| compound | space group | case | method | remark | result |
|---|---|---|---|---|---|
| CuCl in its bulk form | F-43m | etch reaction CuCl(s) + PMe3(g) → CuCl(PMe3)(g) | rev-vdW-DF2//r2SCAN+rVV10 | only r2SCAN+rVV10 has a lab check's verdict | overall reaction energy per atom removed -0.18 eV |
| amorphous gallium-zinc oxide (1:5 Ga:Zn) | - | Ga atom (bonded to 4 O; 1.84 Å from the defect) at an O vacancy (charge +2; the missing O was bonded to 1 Ga and 2 Zn; nearest metals Ga at 1.8 Å, Zn at 2.1 Å, Zn at 2.5 Å, Zn at 3.2 Å and Zn at 3.6 Å) | LAK on r2SCAN geometries | such values missed their lab check; a learned potential made the glass | quadrupole coupling C_Q of ⁷¹Ga 19.5 MHz |
| 4H-SiC | #186 | C_Si-Mg_Si complex, 4H polytype, charge +1, spin 3/2, on the hexagonal site of Si and the quasi-cubic site of Si, about Cs symmetry, nucleus: Si with 4 C at 1.85 to 1.89 Å, 4.48 Å from the atom with the most spin, mean of 2 alike | PBEsol on HSE06 geometries | - | net spin on the atom (in its Voronoi cell) 0.010 electrons |
| anatase TiO2 (I41/amd) with Sb on 6.25% of the Ti sites (1.8×10²¹ cm⁻³) | - | periodic array of neutral dopants, at the undoped r2SCAN lattice, no spin-orbit coupling | LAK on r2SCAN geometries | the same calculation in HSE06 missed its lab check | calculated change in the band gap on doping (between the host-like band edges) 0.230 eV |
| wurtzite GaN | - | Li_Ga-Zn_Ga complex, charge -1, spin 1, about Cs symmetry, nucleus: N with 3 Ga at 1.95 Å and 1 Li at 2.28 Å, with the most spin | r2SCAN on HSE06 geometries | in a test radical the isotropic part was over 25% off the all-electron value | isotropic ¹⁴N hyperfine coupling a 22.4 MHz; axial ¹⁴N hyperfine coupling b (A∥ = a + 2b) 15.8 MHz |
| amorphous gallium-zinc oxide (2:1 Ga:Zn) | - | O atom (neighbours Ga at 1.84 Å (which has 5 O), Zn at 1.90 Å (4 O), Zn at 1.93 Å (3 O)), sample 8, generated by quenching, no defect introduced, smeared by 1 eV, energy axis anchored to the peak position measured for ZnO | r2SCAN with half a core hole | such values missed their lab check; a learned potential made the glass | onset of the O K-edge absorption (where the cross-section reaches 0.25 Mb) 532.00 eV; centroid of the O K-edge absorption (over 528 to 548 eV) 539.21 eV; peak energy of the O K-edge absorption (1st of 2 peaks) 537.4 eV; peak energy of the O K-edge absorption (2nd of 2 peaks) 546.9 eV |
| polar orthorhombic (Pca21) ZrO2 with Ba on 6.25% of the cation sites and W on 6.25% of the cation sites | - | fully relaxed, one Zr28Ba2W2O64 SQS, uniform switching through the tetragonal P4_2/nmc structure | PBEsol | not checked against measurements; the tetragonal structure is distorted | energy of the reversed state relative to the start, with the dopants left in place -15.6 meV per formula unit; spontaneous polarization (half the charge switched along c) 43.6 μC/cm² |
| orthorhombic HfO2 | #29 | Si_Hf-Ti_Hf complex, q = -1, point group C1 | r2SCAN | - | mean distance from Si to 3 O neighbours (for the defect's Si, 96-site cell, one k-point) 1.781 Å; net spin moment 1 μB |
| amorphous indium-zinc oxide (1:1 In:Zn) | - | Zn atom (bonded to 4 O; 2.67 Å from the defect) at interstitial H (charge -1; as H on metal; nearest metals Zn at 1.6 Å, In at 2.0 Å, Zn at 2.4 Å, Zn at 2.7 Å and Zn at 3.1 Å) | LAK on r2SCAN geometries | such values missed their lab check; a learned potential made the glass; usually not the lowest form at this charge; includes a lasting rearrangement of the glass | quadrupole coupling C_Q of ⁶⁷Zn 19.2 MHz |
| amorphous In-Ga-Zn-O (In:Ga:Zn = 4:1:1) | - | In atom (bonded to 5 O at 2.06 to 2.26 Å), quenched sample no. 5, free of defects | r2SCAN with semicore states | such values missed their lab check, which had only other elements; a learned potential made the glass | quadrupole coupling C_Q of ¹¹⁵In 181 MHz |
| the gas-phase dissociative ionization e⁻ + CuCp(C2H4) → CuCp + C2H4⁺ + 2 e⁻ | - | - | CCSD(T)//ωB97X-D3(BJ) | not checked against measurements | thermochemical threshold energy at 0 K 12.40 eV |
| amorphous In-Ga-Zn-O (In:Ga:Zn = 2:1:3) | - | In atom (with a share of the trapped electrons; neighbours O at 2.17, 2.31, 2.37 and 2.47 Å; nearest metal Zn at 3.21 Å; 1.79 Å from the defect) at an O vacancy with one H 2.6 Å away (charge -1; as H on metal; the missing O was bonded to 3 In and 1 Zn; the metals nearest to the vacant site are In at 1.8 Å, Zn at 2.3 Å, In at 2.3 Å, In at 2.6 Å and Zn at 2.8 Å) | r2SCAN ΔSCF | not checked against measurements; a learned potential made the glass; it may ionize in a larger cell; metals trap two of the electrons, and in HSE06 such forms are almost never as stable as charge +1; without the cell's charged background, about 0.2 eV higher per unit of positive charge | core-level In 3d binding-energy shift (relative to its element's mean in the defect-free film) -0.63 eV |
| orthorhombic NiSi | #62 | O at a vacancy trap on the Si sublattice, O coordinated by 1 Si and 3 Ni, vacancy formation energy included, O referenced to O2 gas and removed Si to elemental Si | PBEsol on rescaled r2SCAN geometries | not checked against measurements | solution energy (without zero-point energy) 1.07 eV; solution energy (with zero-point energy from r2SCAN) 1.10 eV |
| 8-cation-layer unsupported (100) slab of anatase TiO2 (space group I41/amd) | - | (2×1) cell, peroxide-type oxygen coverage of 3 added O per 72 Å² on each side | r2SCAN+rVV10 | not checked against measurements | spacing between cation layers 1 and 2 (counted from the surface, mean of both faces) 1.711 Å; spacing between cation layers 2 and 3 (counted from the surface, mean of both faces) 2.009 Å; spacing between cation layers 3 and 4 (counted from the surface, mean of both faces) 1.796 Å; spacing between cation layers 4 and 5 (counted from the surface, mean of both faces) 1.972 Å |
| thermal atomic layer deposition of Rh on Rh(100) using [RhCl(PF3)2]2 and Si2H6 | - | doses: 10 Pa for 2 s then 100 Pa for 10 s, with 5 s purges | a mean-field microkinetic model on rev-vdW-DF2 (worse than guessing on published processes) | this model missed its lab check; some by-products' volatility is assumed; by-products leave only because the model's crowding weakens their binding; self-limited growth, with solid RhSi favoured | net Rh growth per cycle (100 °C) 27 atoms/nm² |
| second transition state in the aqueous cleavage of the Si-N bond of Si(OPO(OH)2)(OH)2-NHSiH3 (a cluster model of nitride in phosphoric acid) by HF with HCl | - | 3 further explicit waters, etchant at 1 mol/L, its parts already together, associative path; at this point: Si-N breaks | ωB97M-V/SMD//B3LYP-D4 | - | Si-N Wiberg bond order (bond to the leaving group) 0.19; intrinsic atomic orbital charge on the central Si 1.96 e; intrinsic atomic orbital charge on the leaving N -0.98 e |
| the aqueous half-reaction [Sn(C6H4O2)(OH)3(H2O)]⁻ + 2 H⁺ + 2 e⁻ ⇌ [Sn(C6H4O2)(OH)]⁻ + 3 H2O | - | ligand, in any protonation state: catecholate | r2SCAN-D4/SMD//B3LYP-D4 with no outer waters | the same calculation in ωB97M-V/SMD missed its lab check; the method's mean absolute error on like measurements is 0.26 V | standard reduction potential vs SHE 0.14 V |
| tetragonal TiAl | #123 | CuAu-type (L1_0), uniaxial-stress compression along [001] | PBEsol | - | true compressive stress (at 0.8% compressive strain) 0.89 GPa; true compressive stress (at 2% compressive strain) 2.10 GPa; true compressive stress (at 4% compressive strain) 3.76 GPa; true compressive stress (at 6% compressive strain) 5.45 GPa; true compressive stress (at 8% compressive strain) 7.11 GPa; true compressive stress (at 10% compressive strain) 8.60 GPa |
| elementary step SiH4* → SiH3* + H* on the Si termination of CoSi2(111) at 9.9 nm⁻² Cl precoverage | - | cell cross-section 1.12 nm^2 | rev-vdW-DF2 | this method missed its lab check on clean surfaces' barriers; the surface itself rearranges; the layer has a lower arrangement that the search missed; the layer rearranges into a higher form than its reference, and a lower one may exist; may include a further rebuilding of the surface | activation barrier from the adsorbed reactant 1.38 eV |
| interstitial Pt in amorphous Si2N2O | - | q = +2 e, Fermi level in mid-gap, arithmetic mean over the global-minimum sites of the cells | HSE06 on r2SCAN geometries | not checked against measurements; a learned potential made the glass; the guest binds to a flaw of the glass in some cells | solution energy (against a free Pt atom) -0.34 eV |
| gaseous Si3Cl8 | - | name: octachlorotrisilane | binary-encounter-Bethe (BEB) theory on G0W0 levels//ωB97X-D3(BJ) | this method missed its lab check | peak total electron-impact ionization cross section 34.7 Å² |
| clean InP(110) surface | - | reaction In(CH3)3(g) → In(CH3)2* + CH3* (dissociative adsorption; In(CH3)2 goes to the P atom and CH3 to the In atom) at two top atoms that face each other across a trough (bare In and bare P), slab area 1.47 nm² per cell | r2SCAN+rVV10 | this method missed its lab check on barriers; a barrierless path may exist; a higher saddle may lie on the way; a lower path may exist; the saddle covers only a later part of the step; the saddle covers only part of the step; the saddle may be that of another motion | reverse barrier 0.07 eV |
| solid C18H45B3N6 (SMILES CC(C)N(B1NB(N(C(C)C)C(C)C)NB(N(C(C)C)C(C)C)N1)C(C)C) | - | Cc molecular solid, Z(prim) = 2 | r2SCAN-D4//rev-vdW-DF2 | the same calculation in rev-vdW-DF2 missed its lab check on differences between like compounds | static sublimation energy (no vibrations) 119.9 kJ/mol; sublimation enthalpy at 298 K 117.7 kJ/mol; D4 dispersion part of the static sublimation energy 87.7 kJ/mol |
| gaseous MoO(OMe)2 | - | name: dimethoxooxomolybdenum | G0W0@ωB97X-D3(BJ)//ωB97X-D3(BJ) | not checked against measurements; a ground state's spin is unsure | binding energy of occupied level 7 (counted from the highest, with levels of like energy grouped) 16.0 eV; binding energy of occupied level 8 (counted from the highest, with levels of like energy grouped) 16.4 eV; binding energy of occupied level 9 (counted from the highest, with levels of like energy grouped) 16.7 eV; binding energy of occupied level 10 (counted from the highest, with levels of like energy grouped) 22.6 eV; binding energy of occupied level 11 (counted from the highest, with levels of like energy grouped) 27.3 eV; binding energy of occupied level 12 (counted from the highest, with levels of like energy grouped) 31.0 eV |